Calculated properties

DD-RSH-CAM gives a substitutional hydrogen impurity at the selenium site in MgZnSe2 (space group P-4m2) (an ordered alloy) a distance from the H atom to its nearest neighbour, Mg (charge +1) of 1.87 Å, a displacement of the H atom from the lattice site (charge +1) of 0.80 Å, a distance from the H atom to its nearest neighbour, Mg (charge -1) of 1.78 Å and a displacement of the H atom from the lattice site (charge -1) of 1.43 Å.
r2SCAN+rVV10 predicts that one Kr atom in a-Si:H with 10 at.% H (H12Si108 model) (at one cell's bottleneck, in a ring of 8 Si atoms, centred 1.65 Å from the nearest atom of the undisturbed glass, closest contact Kr to H 2.54 Å, at the transition state) (remark: a learned potential made the glass; bonds of the glass change; a lower path may be missing) has a harmonic wavenumber of the guest with the glass held still (highest mode) of 210 cm-1 and a harmonic wavenumber of the guest with the glass held still (2nd highest mode) of 150 cm-1.
DFT (r2SCAN) gives C on La's site in hexagonal La2O3 (space group P-3m1) (net spin 2 μB at charge -3 and 1 μB at charge -4) (remark: the same atoms are lower as another defect) a mass-weighted displacement ΔQ between the charge states (-3/-4) of 3.13 amu^½ Å and a largest displacement of an atom between the charge states (-3/-4) of 0.19 Å.
HISS gives a substitutional iron impurity at the zirconium site in baddeleyite (zirconia) (net spin 6 μB at charge +2 and 5 μB at charge +1) (remark: the host also self-traps holes; such values missed their lab check) a vertical photoionization energy (hole release from charge +2) of 2.27 eV.
harmonic transition-state theory on rev-vdW-DF2 predicts that the reaction Ru(CH2CHCHCH2)(CO)3* → Ru(CH2CHCHCH2)(CO)2* + CO* on Ru(0001) precovered with 10.1 H per nm² (1.59 nm² cell) (remark: this method missed its lab check on clean surfaces' barriers; a ligand is bound by another atom than usual; the search may have missed a lower arrangement of the layer; may be too fast, as any rise to the separated fragments isn't counted) has a log10 of the forward rate constant in s⁻¹ (200 °C) of 8.9, a log10 of the forward rate constant in s⁻¹ (300 °C) of 9.7 and a log10 of the forward rate constant in s⁻¹ (400 °C) of 10.2.
DFT (r2SCAN) gives F on O's site next to Y on Zr's site in ZrSiO4 (space group I41/amd) (charge 0, atom: O with 1 Si at 1.61 Å, 1 Zr at 2.20 Å and 1 Y at 2.22 Å, 2.2 Å from the defect) a Bader charge of O (ground state) of -1.50 e and a change in the Bader charge of O (from the perfect crystal) of -0.02 e.
DFT (r2SCAN) predicts that an O atom (bonded to 1 Ga and 2 Zn at 1.83 to 1.92 Å) in amorphous gallium-zinc oxide (1:2 Ga:Zn) (defect-free, quenched sample 5) (remark: such values missed their lab check; a learned potential made the glass) has a quadrupole coupling C_Q of ¹⁷O of 3.83 MHz and a field-gradient asymmetry η of 0.57.
PBEsol ΔSCF on r2SCAN+rVV10 geometries gives a C atom (bonded to 3 H and C; one of 2 alike) of intact adsorbed HNEt2 on amorphous HfO2 with 6.7 OH per nm² (coverage 0.84 per nm²) (remark: not checked against measurements; one small patch, and a learned potential made the glass) a core-level C 1s binding-energy shift (relative to C bonded to 3 H and C in gaseous HNEt2) of -0.98 eV.
r2SCAN on HSE06 geometries predicts that C on Al's site next to Mg on Al's site in alpha-Al2O3 (space group R-3c) (charge +1, spin 1/2, about C1 symmetry, nucleus: O with 3 Al at 1.77 to 1.87 Å, 2.61 Å from the atom with the most spin) has a quadrupole coupling eQVzz/h of ¹⁷O of 3.76 MHz and a net spin on the atom (in its Voronoi cell) of 0.044 electrons.
hybrid DFT (HSE06) predicts that Al on Ga's site next to Li on Ga's site in beta-Ga2O3 (space group C2/m) (charge 0, spin 1, on the Ga site with 4 O at a mean 1.84 Å and the Ga site with 6 O at a mean 2.00 Å, about C1 symmetry, nucleus: Li with 4 O at 1.84 to 1.98 Å, part of the defect, 1.96 Å from the atom with the most spin) has a net p spin on the atom (in its PAW sphere) of -0.002 electrons.
r2SCAN+rVV10 gives a single iridium atom on the (100) face of iron (remark: this method missed its lab check on barriers) a barrier for exchange with a surface atom of 1.197 eV.
LAK on r2SCAN geometries gives an In atom (bonded to 5 O; to 6 O without the defect; 2.51 Å from the defect) at an O vacancy (charge 0; the missing O was bonded to 2 In and 1 Ga; nearest metals Ga at 1.5 Å, In at 1.7 Å, In at 2.5 Å, Ga at 2.8 Å and Zn at 3.1 Å) in amorphous In-Ga-Zn oxide (In:Ga:Zn = 2:3:1) (remark: such values missed their lab check, which had only other elements; a learned potential made the glass) a quadrupole coupling C_Q of ¹¹⁵In of 207 MHz.
HSE06 ΔSCF on r2SCAN+rVV10 geometries gives an O atom (bonded to H and O) of intact adsorbed H2O2 on bare, unpassivated (110) In0.5Ga0.5As (coverage 0.69 per nm²) (remark: not checked against measurements; the alloy is an ordered stand-in; at best metastable, as a reacted form is lower; less sure, as electrons probably drifted into a level that the hole pulls down) a core-level O 1s binding-energy shift (relative to O bonded to H and O in gaseous H2O2) of -2.84 eV.
r2SCAN+rVV10 gives the etch step HCl(g) → Cl (on 1 Pt) + H (on 1 O) (HCl splitting its H-Cl bond, starting over Pt and O) on O(2×2)/Pt(111), ¼ ML in fcc sites (1.07 nm² cell) (remark: its electronic state is in doubt) a zero-point correction to the activation barrier (from the adsorbed state) of -0.05 eV, a zero-point correction to the transition-state energy (relative to the separated reactants) of -0.01 eV, a zero-point correction to the adsorption energy before reaction of 0.05 eV and a zero-point correction to the reaction energy (from the separated reactants to the product) of 0.14 eV.
BEEF-vdW on rescaled rev-vdW-DF2 geometries gives subsurface interstitial C under the Al-terminated NiAl(100) surface (1.5 C atoms/nm², most stable site up to 2.15 Å deep) (remark: the same calculation in rev-vdW-DF2 missed its lab check on pure metals; the clean slab may be magnetic; a host atom moved far off its site; metastable, as a structure with a displaced host atom lies lower) an absorption energy (C taken from gaseous CH4 minus 2 H2, negative if exothermic) of 3.36 eV.
HSE06-D3(BJ)//r2SCAN+rVV10 with a ωB97M-V cluster correction predicts that the reaction SiH2Cl2(g) → SiHCl2* + H* (dissociative adsorption; SiHCl2 goes to the Sn atom and H to the Ge atom) at the two atoms of one dimer (bare Ge and bare Sn) on hydrogen-passivated (2×1) reconstruction of the germanium (001) surface, outside the reaction site (2.56 nm² cell) (remark: r2SCAN+rVV10 missed its lab check on barriers; one fragment hasn't reached its own site; the saddle may be that of another motion) has an activation barrier (from an intermediate) of 0.78 eV, a transition-state energy (relative to the separated reactants) of 0.08 eV and an overall barrier (largest rise from any state to a later one) of 0.78 eV.
DFT (r2SCAN) predicts that an O atom (bonded to 1 In and 2 Ga; 3.00 Å from the defect) at an O vacancy (charge +2; the missing O was bonded to 1 In and 2 Ga; nearest metals Ga at 2.2 Å, In at 2.3 Å, Ga at 2.7 Å, Ga at 2.9 Å and Ga at 3.3 Å) in amorphous indium-gallium oxide (1:5 In:Ga) (remark: such values missed their lab check; a learned potential made the glass) has a quadrupole coupling C_Q of ¹⁷O of 5.91 MHz and a field-gradient asymmetry η of 0.72.
r2SCAN on r2SCAN+rVV10 geometries gives a surface Zn atom (bonded to F and 2 O, and to Cl of the adsorbate; 1.0 Å below the adsorbate-free surface's top heavy atom) beside reacted SiCl4 (split into Cl3Si (on O) and Cl (on Zn)) on fluorinated wurtzite ZnO(10-10) (F coverage 11.9 nm⁻²) (coverage 0.75 per nm²) (remark: the surface is metastable, as it has a lower form; other products may be lower) a Bader charge of Zn (ground state) of 1.34 e and a Bader charge of Zn (with the core hole, counting its charge) of 1.91 e.
DD-PBE0 on HSE06 geometries gives a substitutional arsenic impurity at the nitrogen site complexed with a substitutional manganese impurity at the gallium site in wurtzite gallium nitride (space group P63mc) (charge -1, spin 5/2, about C3v symmetry, nucleus: Ga with 4 N at 1.90 to 1.99 Å, 2.84 Å from the atom with the most spin, mean of 3 alike) (remark: the isotropic part lacks core polarization) an isotropic ⁶⁹Ga hyperfine coupling a of 1.84 MHz and an axial ⁶⁹Ga hyperfine coupling b (A∥ = a + 2b) of -0.53 MHz.
optB88-vdW on rev-vdW-DF2 geometries predicts that an ordered monolayer of the sulfonic acid C4H10O3S (R-SO3H → RSO3* + ½ H2, R = butyl) on bare Ir(111) (3.93 molecules per nm², 1 per cell) (remark: not checked against measurements; a thicker slab probably binds a little more strongly) has a reaction energy per molecule (from the uncoated surface and the gas, negative if favourable) of -1.41 eV.
binary-encounter-Bethe (BEB) theory on G0W0 levels//ωB97X-D3(BJ) predicts that gaseous SiCl2(OH2) (name: aquadichlorosilicon) (remark: this method missed its lab check) has a peak total electron-impact ionization cross section of 12.9 Å².
DFT (r2SCAN) gives substitutional N on the Si site at the Si-core vacancy-type Frank partial in silicon carbide (SiC) (space group P63mc) (4H polytype, Burgers vector 1/4[0001], line along ⟨11-20⟩, fault plane (0001), lowest core structure found, one defect per 12.3 Å of line) a distance from N to its nearest atom (at the core, charge +1) of 1.72 Å, a Löwdin charge of N (at the core, charge +1) of -0.96 e, a distance of its best site from the core's centre (charge +1) of 1.8 Å and an excess Voronoi volume of its best site in the clean core (charge +1) of 11.2 %.
ωB97X-D3(BJ) gives the Mo(CH2CHCH2)4 + AlH3 → MoH(CH2CHCH2)3 + AlH2(CH2CHCH2) TS (ligand exchange, gas phase) (singlet path, step 1 of 2) a Al-C distance (bond that the reaction forms) of 2.25 Å and a Al-C Mayer bond order (bond that the reaction forms) of 0.51.
DFT (r2SCAN) predicts that an indium interstitial defect in Nb4N3 (space group I4/mmm) (remark: not checked against measurements) has a solution energy (against bulk In) of 7.75 eV.
hybrid DFT (HSE06) predicts that a substitutional aluminum impurity at the magnesium site complexed with a substitutional nitrogen impurity at the oxygen site in periclase (magnesium oxide) (charge +1, spin 1/2, about C2v symmetry, nucleus: N with 1 Al at 1.98 Å and 5 Mg at 2.15 to 2.24 Å, part of the defect and with the most spin) has a principal ¹⁴N hyperfine value (smallest in size) of -21.9 MHz, a principal ¹⁴N hyperfine value (middle in size) of -22.2 MHz, a principal ¹⁴N hyperfine value (largest in size) of 85.6 MHz and a core-polarization part of the isotropic ¹⁴N hyperfine coupling of -35.3 MHz.
DFT (r2SCAN) gives an O atom (bonded to 2 Ga and 1 Zn; 2.85 Å from the defect) at interstitial H (charge +1; as a hydroxyl; nearest metals Ga at 2.4 Å, Ga at 2.4 Å, Ga at 2.8 Å, Zn at 2.9 Å and Ga at 3.0 Å) in amorphous In-Ga-Zn oxide (In:Ga:Zn = 1:4:1) (remark: such values missed their lab check; a learned potential made the glass) a quadrupole coupling C_Q of ¹⁷O of 4.88 MHz and a field-gradient asymmetry η of 0.50.
DFT (r2SCAN) predicts that Cu substituting for Si at the (101) twin boundary in MnP-type NiSi (substituting for Si 1.8 Å from the boundary plane, one solute atom per 1.01 nm²) (remark: not checked against measurements) has a segregation energy from a substitutional site in bulk NiSi (negative if bound) of 0.12 eV.
DFT (PBEsol) gives Ge at the Σ9 symmetric tilt grain boundary with [1-10] tilt axis and (221) habit plane in fcc Rh (one solute atom per 0.87 nm²) (remark: the same calculation in r2SCAN missed its lab check) a segregation energy from a substitutional site in bulk Rh (negative if bound) (most stable site) of -0.45 eV.
HSE06 on r2SCAN geometries gives an O atom (bonded to 1 Ga and 2 Zn at 1.82 to 1.98 Å) in a-InGaZnO (In:Ga:Zn = 5:1:6) (defect-free, quenched sample 6) (remark: such values missed their lab check; a learned potential made the glass) a quadrupole coupling C_Q of ¹⁷O of 4.16 MHz.
DFT (r2SCAN) gives oxygen interstitial (O_i) in a-InGaZnO4 quenched at a rate of 270 K/ps (charge -2, as an oxide ion, with O bonded to Ga at 1.96 Å, Zn at 2.09 Å, In at 2.22 Å, In at 2.29 Å) (remark: a learned potential made the glass) a highest harmonic wavenumber of the defect's atoms, with the host held of 507 cm-1 and a Bader charge of that O of -1.29 e.
r2SCAN+rVV10 predicts that a slab model of the antipolar orthorhombic Pbca Hf0.5Zr0.5O2 (011) surface (free-standing, 12 cation layers) (indexed on a 10.0 × 5.2 × 5.1 Å cell, Hf and Zr in alternate planes, bare) (remark: not checked against measurements) has an effective coordination number in cation layer 1 (counted from the face with the higher vacuum level) of 4.7, an effective coordination number in cation layer 2 (counted from the face with the higher vacuum level) of 6.2, an effective coordination number in cation layer 3 (counted from the face with the higher vacuum level) of 6.8, an effective coordination number in cation layer 4 (counted from the face with the higher vacuum level) of 6.8, an effective coordination number in cation layer 5 (counted from the face with the higher vacuum level) of 6.8 and an effective coordination number in cation layer 6 (counted from the face with the higher vacuum level) of 6.9.
DFT (r2SCAN) gives diffusion of interstitial tin in bixbyite scandium oxide (path: the lowest for long-range travel, charge +4) (remark: a rival form or path lies close; not checked against measurements) a migration barrier at a hydrostatic volume change of -1.5% of 2.676 eV, a migration barrier at a hydrostatic volume change of +1.5% of 2.345 eV, a migration barrier at -2% biaxial strain in the (001) plane in the most favourable orientation of 2.631 eV, a migration barrier at +2% biaxial strain in the (001) plane in the most favourable orientation of 2.082 eV, a migration barrier at -1% strain under uniaxial stress along [110] in the most favourable orientation of 2.522 eV and a migration barrier at +1% strain under uniaxial stress along [110] in the most favourable orientation of 2.427 eV.